First-principles data

When carbon in an interstitial position in zinc blende Si0.5Ge0.5 in #216 (alloy with ordered site occupancy, spin-only moment 0 μ_B at charge state 0, 1 μ_B at charge state -1) is calculated with r²SCAN (remark: this method missed its lab check), the (1−/0) charge transition level above the VBM is 0.60 eV and the (1−/0) charge transition level below the CBM is 0.17 eV. When Co(NO) adsorbed on Co/Si-terminated CoSi(100) precovered with 15.4 Si per nm² (1.17 nm² cell) is calculated with RPBE//rev-vdW-DF2 (remark: the same calculation in rev-vdW-DF2 missed its lab check on clean surfaces; the surface itself rearranges), the ΔE_f [Co(s), NH3(g), H2O(g), H2(g) reference] is 1.75 eV and the weakening of adsorption relative to the clean surface (positive if weaker) is -0.86 eV. When the gas-phase abstraction reaction of H atoms with RuOF4 to give RuOF3 and HF is calculated with ωB97M-V//ωB97X-D3(BJ) (remark: this method missed its lab check on transition metals' reaction enthalpies), the 298 K reaction enthalpy is -292.4 kJ/mol, the Δ_rG(100 °C, 1 bar) is -319.1 kJ/mol, the Δ_rG(200 °C, 1 bar) is -325.9 kJ/mol, the Δ_rG(300 °C, 1 bar) is -332.4 kJ/mol and the Δ_rG(400 °C, 1 bar) is -338.7 kJ/mol. When gaseous AgCl(NH3) (name: amminechlorosilver) is calculated with ωB97M-V without VV10//ωB97X-D3(BJ) (remark: not checked against measurements), the mean static electronic polarisability is 8.18 Å^3. We ran rev-vdW-DF2 on an ordered monolayer of the phosphonic acid C12H27O3P (R-PO(OH)2 → RPO3H* + ½ H2, R = dodecyl) on bare Cu(111) (3.64 molecules per nm², 1 per cell) and found that its count of tail torsion angles in the gauche state is 0 per cell, its avg. no. of bonds to substrate is 3 per molecule and its mean O_ads–Cu_surf bond length is 2.16 Å. We ran LAK on r2SCAN geometries on a Ga atom (bonded to 5 O at 1.89 to 1.98 Å) in amorphous InGaZnO4 generated with a cooling rate of 3 K/ps (pristine structure from quench run 7) (remark: such values missed their lab check; a learned potential made the glass) and found that its nuclear quadrupole coupling constant C_Q of ⁷¹Ga is -14.7 MHz. When a pair of neutral Cr and Nb atoms in vacuum (lowest-energy state found, ratio of the interatomic potential to the unscreened nuclear repulsion) is calculated with scalar-relativistic r2SCAN (remark: not checked against measurements), the Coulomb screening function at an internuclear distance of 0.6 Å is 0.0390, the Coulomb screening function at an internuclear distance of 0.7 Å is 0.0260, the Coulomb screening function at an internuclear distance of 0.8 Å is 0.0166, the Coulomb screening function at an internuclear distance of 0.9 Å is 0.0106, the Coulomb screening function at an internuclear distance of 1 Å is 0.00676 and the Coulomb screening function at an internuclear distance of 1.1 Å is 0.00427. We ran ωB97X-D3(BJ) on gaseous SiH2(OMe2)⁻ (doublet, in loosely held pieces, anion of: (dimethyl ether)dihydridosilicon) and found that its ZPE is 2.516 eV. We ran r2SCAN on rescaled PBEsol geometries on a freestanding [100]-oriented nanowire, 0.44 nm in diameter, of Pt in #225 (4 atoms in one repeat length) (remark: this method missed its lab check on elements' work functions) and found that its Φ is 5.05 eV. We ran r2SCAN-D4//ωB97X-D3(BJ) on the encounter complex in the gas-phase protolytic reaction of SnCl2 with HCOOH yielding Sn(HCOO)Cl and HCl (spin multiplicity 1) (remark: not checked against measurements) and found that its H_rel (298 K, separated reactants as zero) is -85.0 kJ/mol. We ran optB88-vdW//r2SCAN+rVV10 on the reaction [C4H10O3P]* + Ru(tmm)(CO)3 → [C4H10O3P]Ru(tmm)(CO)2* + CO (Ru(tmm)(CO)3 = tricarbonyl(trimethylenemethane)ruthenium) at a full inhibitor layer of butylphosphonic acid (bound by BuPO3H2 + OH* → PC4H10O3* + H2O; 1.4 per nm²) on amorphous WO3 with 4.1 OH per nm² (a model of tungsten's native oxide) (1.46 nm² cell) (remark: not checked against measurements; a structure isn't fully relaxed; its electronic state is in doubt; may be too low, as electrons probably enter the slab's coarsely sampled conduction band; one patch of a glass that a learned potential made) and found that its reaction energy between isolated reactants and isolated products is 1.00 eV. We ran HSE06 on a Si atom (bonded to 4 O at 1.60 to 1.63 Å; 2.2 Å into the amorphous SiO2 from the Si/SiO2 interface at the channel's lower face) in a stack of HfO2/SiO2 on Si(001) (model 2) (remark: one small model of the interface) and found that its IAO partial charge on Si in the ground state is 1.83 e.